First-principles data

CoCl₂* + SiI₃* -> CoCl* + SiClI₃* on Si-terminated CoSi₂ (111)
functional: r²SCAN+rVV10//rev-vdW-DF2
remark: this method puts whole depositions too far uphill
reaction energy for separately adsorbed reactants and products: 1.18 eV

splitting of surface-bound SiH₃Br into adsorbed SiH₃ and one bromine adatom on the silicon-terminated (111) face of C54-structure TiSi₂ precovered with 17.6 extra silicon atoms per square nanometer, slab area 1.36 × 10⁻¹⁴ cm² per cell
functional: RPBE//rev-vdW-DF2
remark: not checked against measurements; the surface itself rearranges; the layer rearranges into a lower form than its reference; the layer has a lower arrangement that the search missed; the search may have missed a lower arrangement of the layer
reaction energy for separately adsorbed reactants and products: -1.45 eV